MgMnIn₄Se₅S₃ (P1)
functional: PBEsol
mean bond length at the Se site for 4-fold coordination: 2.674 Å

AgGaSe₂O₈ (C2/m)
functional: r2SCAN
mean bond length at the Se site for 4-fold coordination: 1.658 Å

Mg₂Cd₈S₆TeSe₃ (Pm)
functional: HSE06
mean bond length at the Se site for 4-fold coordination: 2.609 Å
mean bond length at the Te site for 4-fold coordination: 2.741 Å

Mg₃HgTe₂Se₂ (Cmm2)
functional: HSE06
mean bond length at the Se site for 4-fold coordination: 2.636 Å

Mn2SeSO8 (Amm2)
functional: r2SCAN
mean bond length at the Se site for 4-fold coordination: 1.655 Å

Sn₄Zn₄Te₇Se (Cm)
functional: rev-vdW-DF2
mean bond length at the Se site for 4-fold coordination: 2.975 Å
mean bond length at the Te site for 4-fold coordination: 2.889 Å

HgZn4Se2S2Te (Pm)
functional: PBEsol
mean bond length at the Se site for 4-fold coordination: 2.469 Å
mean bond length at the S site for 4-fold coordination: 2.379 Å

Cu₄Ge₂SeSTe₄ (Cm)
functional: r2SCAN
mean bond length at the Se site for 4-fold coordination: 2.466 Å
mean bond length at the S site for 4-fold coordination: 2.352 Å

Cd₂Hg₈Se₃STe₆ (Pm)
functional: r2SCAN
mean bond length at the Se site for 4-fold coordination: 2.721 Å
mean bond length at the S site for 4-fold coordination: 2.645 Å

Hg₃Mg₆Se₄S₂Te₃ (Cm)
functional: HSE06
mean bond length at the Se site for 4-fold coordination: 2.627 Å
mean bond length at the S site for 4-fold coordination: 2.516 Å

SnSeO₅ (C2/c)
functional: r2SCAN
mean bond length at the Se site for 4-fold coordination: 1.654 Å

Ag₂FeSnSe₂S₂ (Pc)
functional: PBEsol
remark: not the ground state
mean bond length at the Se site for 4-fold coordination: 2.557 Å
mean bond length at the S site for 4-fold coordination: 2.426 Å

Te₃SeO₈ (C2)
functional: PBEsol
mean bond length at the Se site for 4-fold coordination: 1.894 Å

Cd₃Zn₃S₂TeSe₃ (Pm)
functional: r2SCAN
mean bond length at the Se site for 4-fold coordination: 2.577 Å
mean bond length at the Te site for 4-fold coordination: 2.687 Å

Ag₄Ga₄Se₃S₅ (P1)
functional: HSE06
mean bond length at the Se site for 4-fold coordination: 2.540 Å

Cu₄Zn₂Sn₂SeS₃Te₄ (Cm)
functional: r2SCAN
mean bond length at the Se site for 4-fold coordination: 2.509 Å
mean bond length at the S site for 4-fold coordination: 2.385 Å

Cd₂Zn₆SeSTe₆ (Cm)
functional: HSE06
mean bond length at the Se site for 4-fold coordination: 2.619 Å
mean bond length at the S site for 4-fold coordination: 2.531 Å

Mg2Cd4SeS4Te (Cm)
functional: HSE06
mean bond length at the Se site for 4-fold coordination: 2.631 Å
mean bond length at the S site for 4-fold coordination: 2.543 Å

Sc₂Zr₂Se₃S₃ (Pm)
functional: r2SCAN
mean bond length at the Se site for 4-fold coordination: 2.720 Å
mean bond length at the S site for 4-fold coordination: 2.599 Å

Li₂AlGaTe₂Se₂ (P1)
functional: PBEsol
mean bond length at the Se site for 4-fold coordination: 2.500 Å

Fe₄Te₃SeS₄ (Cm)
functional: r2SCAN
mean bond length at the Se site for 4-fold coordination: 2.454 Å
mean bond length at the Te site for 4-fold coordination: 2.533 Å

CdHg₄SeSTe₃ (Pm)
functional: r2SCAN
mean bond length at the Se site for 4-fold coordination: 2.728 Å
mean bond length at the S site for 4-fold coordination: 2.635 Å

Ag₄Cd₂Ge₂SeSTe₆ (Pm)
functional: r2SCAN
mean bond length at the Se site for 4-fold coordination: 2.632 Å
mean bond length at the S site for 4-fold coordination: 2.514 Å

Zr₂GaSe₃S (C2/m)
functional: PBEsol
mean bond length at the Se site for 4-fold coordination: 2.746 Å
mean bond length at the S site for 4-fold coordination: 2.695 Å